Computed values

Formula; Space group; System; Theory; Hole conductivity effective mass (directional harmonic mean) [m_0]
ZrSe2; R-3m; sheet, 2 layers; TASK; 0.228